DFT results

Crystal, Space group, System, Theory, Remark, Result, experiment
NiCu₂, -, "thin film exposing the (010) face, t ≈ 11 Å, outermost Cu atoms replaced with Al", r²SCAN, -, work function 4.67 eV, -
SnSiO4, Cmmm, -, PBEsol, -, calculated smallest direct gap 1.725 eV, -
Rb₂MnS₂, #72, "Au-for-Mn substitution, 1-in-6 replacement", PW91, not the ground state, calculated widest gap near the Fermi level 1.073 eV; calculated gap between filled and empty levels 0.000 eV, -
diamond (carbon), -, "(111) surface, hydrogen-terminated film, 10.3 Å thick", HSE06@PBE, -, calculated band gap 3.44 eV, "C (diamond, Fd-3m): band gap 5.47 eV (undoped)"
MoP (molybdenum phosphide), #187, -, PBEsol, -, density of states within about 0.2 eV of the Fermi level 0.407 states/eV per atom; mean Fermi velocity 6.026 10⁵ m/s, -
Ca2NBr, R-3m, "(11-20) surface, 7.3 Å film", SCAN, -, calculated band gap 1.55 eV, -
SiC (silicon carbide), #139, biaxially strained by +2% in the (001) plane, PBE, doubtful, density of states within about 0.4 eV of the Fermi level 0.137 states/eV per atom, -
SrSi (strontium monosilicide), -, "thin film exposing the (100) face, t ≈ 9 Å, outermost Sr atoms replaced with Sc", LDA, -, density of states within about 0.2 eV of the Fermi level 1.134 states/eV per atom, -
RhCuAl₂, #25, "Ag-for-Cu substitution (site 1 of 3), 1-in-6 replacement", r²SCAN, -, density of states within about 0.4 eV of the Fermi level 0.303 states/eV per atom, -
SnO (stannous oxide), #31, "two-dimensional crystal, 2L", PBE+D3(BJ), -, mean distance to the nearest neighbour 2.152 Å; height between the outermost atoms 8.465 Å; mean spacing of the layers 5.775 Å, -
TaNbO₃Se, #157, -, PBE+D3(BJ), -, energy of formation -1.81 eV per atom, -
3C-gallium(III) phosphide, -, "(110) surface, film thickness 11.5 Å", PBE, -, electron affinity 4.12 eV, "electron affinity 3.45 eV (single crystal, (110) face, cleaved surface, approximate preliminary value, photoemission)"
rutile-type calcium bromide, -, "(001) surface, film thickness 8.8 Å", HSE06, -, calculated band gap 5.32 eV, -
MoAs (molybdenum monoarsenide), #194, -, PBE, -, density of states within about 0.4 eV of the Fermi level 0.482 states/eV per atom, -
NbMoSe₄, #59, "two-dimensional crystal, layer count 1", PBE+D3(BJ), -, energy of formation -0.63 eV per atom, -
MnAs (manganese arsenide), #62, "(100) surface, film thickness 10.8 Å", PBEsol, -, mean distance to the nearest neighbour 2.385 Å; distance between the film's outermost nuclei 10.73 Å; shortest distance between two atoms 2.343 Å, -